First-principles data

Q: What does TASK give for monoclinic C$_{5}$H$_{8}$O$_{3}$ (space group C2/c)?
A: The m$_{e}$* is 3.45 m_0.

Q: What does r2SCAN meta-GGA give for tetragonal SrZrO3 (space group I4/mcm) (at 12 GPa)?
A: The m$_{e}$* is 0.70 m_0.

Task: estimate the rMGGAC result for tetragonal AgInSe$_{2}$ (uniaxial strain ∥ [001]: +2.4%) (remark: doubtful: the run may have ended in a false, metastable or unconverged electronic or spin state).
Answer: median of the energy distribution of optical transitions 5.463 eV

Task: estimate the DFT (PBEsol) result for monoclinic La$_{4}$BiAs$_{2}$Te (space group P2/m).
Answer: average DOS within approximately ±0.2 eV of the Fermi level 0.337 states/eV per atom, Voigt–Reuss–Hill shear modulus 35.64 GPa, E$_{Hill}$ 90.26 GPa, Voigt-Reuss-Hill Poisson ratio ν$_{VRH}$ 0.266, aggregate compressional wave velocity V$_{P}$ 4.010 km/s and shear sound speed (polycrystalline) 2.263 km/s

Task: estimate the rev-vdW-DF2 result for orthorhombic VBr$_{2}$I (space group Ama2) (90-degree spiral spin configuration).
Answer: maximum site-projected spin moment 1.772 μB and energy relative to the ferromagnetically initialized solution 15.37 meV per V atom

Q: What does vdW-DF-cx give for trigonal Zr$_{2}$O (space group P$\bar{3}$m1)?
A: The average DOS within approximately ±0.2 eV of the Fermi level is 0.327 states/eV per atom, the mean magnitude of the group velocity on the Fermi surface is 4.779 10⁵ m/s, the Voigt–Reuss–Hill shear modulus is 90.57 GPa, the E$_{Hill}$ is 231.3 GPa, the C$_{11}$ is 305.3 GPa and the C$_{12}$ is 90.07 GPa.

Q: What does HSE06 hybrid DFT give for rhombohedral MgHf$_{2}$C (space group R3m)?
A: The ΔH$_{f}$ is -0.54 eV atom⁻¹.

Q: What does rev-vdW-DF2 give for WVS4 (space group #160)?
A: The ρ is 5.774 g/cc, the mean distance to the closest neighbouring atom is 2.383 Å, the unit-cell parameter a is 3.169 Å, the lattice parameter c is 36.01 Å and the mean distance between the tungsten site and the 6 closest atoms is 2.414 Å.

Task: estimate the HSE06 hybrid DFT result for orthorhombic Cd$_{3}$ZnS$_{3}$Se (space group Amm2) (remark: doubtful: it includes the strain energy of another functional's geometry).
Answer: ΔH$_{f}$ -0.75 eV atom⁻¹

Task: estimate the r2SCAN meta-GGA result for Cd4HfSiO8 (space group P2/m).
Answer: ΔH$_{f}$ -2.10 eV atom⁻¹

Q: What does r2SCAN+SOC give for monoclinic Pb$_{2}$CdS$_{2}$Se (space group C2/m) (remark: doubtful: it includes the strain energy of another functional's geometry)?
A: The ΔH$_{f}$ is -0.60 eV atom⁻¹.

Task: estimate the r2SCAN meta-GGA result for tetragonal AlAg$_{5}$Zn$_{2}$ (space group I4/mmm).
Answer: ρ 8.954 g/cc, mean distance to the closest neighbouring atom 2.759 Å, unit-cell parameter a 6.374 Å, lattice parameter c 6.364 Å and mean distance between the aluminum site and the 14 closest atoms 2.941 Å

Task: estimate the rev-vdW-DF2 result for monoclinic C$_{5}$FeS$_{5}$ (space group C2/c).
Answer: directional harmonic mean hole mass ⟨1/m$_{h}$*⟩⁻¹ 1.965 m_0

Task: estimate the r2SCAN meta-GGA result for V2FeNi5 (space group Cmmm) (on the lattice of V2FePt5) (remark: doubtful).
Answer: average DOS within approximately ±0.2 eV of the Fermi level 0.996 states/eV per atom, spin polarization around the Fermi energy -57.28 % and maximum site-projected spin moment 3.171 μB

Q: What does WC give for trigonal ScInPbBr$_{6}$ (space group P312)?
A: The directional harmonic mean hole mass ⟨1/m$_{h}$*⟩⁻¹ is 1.504 m_0, the Voigt–Reuss–Hill shear modulus is 4.65 GPa, the E$_{Hill}$ is 13.04 GPa, the C$_{44}$ is 7.48 GPa and the shear sound speed (polycrystalline) is 1.001 km/s.

Task: estimate the DFT-LDA result for orthorhombic PtGeF$_{4}$ (space group Pmn2$_{1}$) (remark: doubtful: it includes the strain energy of another functional's geometry).
Answer: ΔH$_{f}$ -1.47 eV atom⁻¹